Computed values

HSE06 ΔSCF on r²SCAN geometries run on amorphous In-Ga-Zn oxide (In:Ga:Zn = 1:1:2), Zn atom (neighbours O at 1.80, 1.87 and 2.01 Å; nearest metal In at 2.81 Å; 2.45 Å from the defect) at an O vacancy (charge +2; the missing O was bonded to 3 In and 1 Zn; nearest metals In at 2.1 Å, In at 2.2 Å, Zn at 2.4 Å, In at 2.8 Å and Zn at 3.5 Å) (remark: not checked against measurements; a learned potential made the glass; includes a lasting rearrangement of the glass; without the cell's charged background, about 0.2 eV higher per unit of positive charge) finished: EB(Zn 2p) − ⟨EB(Zn 2p, defect-free film)⟩ = 0.70 eV
r²SCAN ΔSCF run on wurtzite ZnO in P6₃mc, Znᵢ defect, charge +2, atom: Zn with 6 O at 2.03 to 2.33 Å and 6 Zn at 2.42 to 2.68 Å, part of the defect (remark: such values missed their lab check, which had only other elements) finished: Zn 2p core-level binding energy shift from the defect-free crystal = 2.14 eV, initial-state Zn 2p binding-energy shift with respect to the pristine crystal = 2.28 eV, core-hole screening component of the zinc 2p XPS chemical shift vs. the defect-free crystal = -0.14 eV
LAK ΔSCF on r²SCAN geometries run on glassy InGaZnO₄, Zn atom (neighbours O at 1.90, 1.96, 2.02 and 2.14 Å; nearest metal In at 2.82 Å; 1.96 Å from the defect) at an O vacancy (charge +2; the missing O was bonded to 1 In and 3 Zn; nearest metals Zn at 2.0 Å, In at 2.2 Å, Zn at 2.4 Å, Zn at 2.7 Å and Zn at 3.3 Å) (remark: not checked against measurements; a learned potential made the glass; includes a lasting rearrangement of the glass; without the cell's charged background, about 0.2 eV higher per unit of positive charge) finished: EB(Zn 2p) − ⟨EB(Zn 2p, defect-free film)⟩ = 0.33 eV
HSE06 ΔSCF on r²SCAN geometries run on amorphous In-Ga-Zn-O (In:Ga:Zn = 3:1:2), nearest metal to an H on metal at an O vacancy holding one H (charge +1) (remark: not checked against measurements; a learned potential made the glass; without the cell's charged background, about 0.2 eV higher per unit of positive charge; some sites include a lasting rearrangement of the glass) finished: Zn 2p core-level shift (CLS) averaged over 8 Zn sites and referenced to the mean Zn binding energy in the defect-free film = 0.28 eV, min. ΔBE(Zn 2p) (8 Zn sites, vs. mean Zn BE of the defect-free film) = -0.02 eV, Zn 2p BE shift vs. the defect-free film's Zn mean (highest of 8 sites occupied by Zn) = 0.54 eV
LAK ΔSCF on r²SCAN geometries run on amorphous In-Ga-Zn-O (In:Ga:Zn = 2:1:1), Zn atom (with a share of the trapped electrons; neighbours O at 1.88 and 2.03 Å; H at 1.76 Å; nearest metal In at 2.68 Å; 1.47 Å from the defect) at an O vacancy holding one H (charge -1; as H on metal; the missing O was bonded to 2 In and 2 Zn; nearest metals Zn at 1.5 Å, In at 2.1 Å, In at 2.2 Å, Zn at 2.4 Å and In at 3.4 Å) (remark: not checked against measurements; a learned potential made the glass; it may ionize in a larger cell; metals trap two of the electrons, and in HSE06 such forms are almost never as stable as charge +1; without the cell's charged background, about 0.2 eV higher per unit of positive charge) finished: EB(Zn 2p) − ⟨EB(Zn 2p, defect-free film)⟩ = 0.19 eV
LAK ΔSCF on r²SCAN geometries run on amorphous In-Ga-Zn oxide (In:Ga:Zn = 1:1:4), Zn atom (neighbours O at 1.87, 2.03 and 2.24 Å; H at 1.60 Å; nearest metal Ga at 2.69 Å; 1.6 Å from the defect) at interstitial H (charge -1; as H on metal; nearest metals Zn at 1.6 Å, Zn at 1.7 Å, Zn at 2.9 Å, Ga at 3.2 Å and In at 3.5 Å) (remark: not checked against measurements; a learned potential made the glass; usually not the lowest form at this charge; includes a lasting rearrangement of the glass; without the cell's charged background, about 0.2 eV higher per unit of positive charge) finished: EB(Zn 2p) − ⟨EB(Zn 2p, defect-free film)⟩ = 0.34 eV
HSE06 ΔSCF on r²SCAN geometries run on amorphous In-Zn oxide (In:Zn = 1:5), Zn atom (neighbours O at 1.93, 1.94, 2.04 and 2.10 Å; nearest metal Zn at 2.79 Å), defect-free, quenched sample 2 (remark: not checked against measurements; a learned potential made the glass) finished: EB(Zn 2p) − ⟨EB(Zn 2p, defect-free film)⟩ = 0.03 eV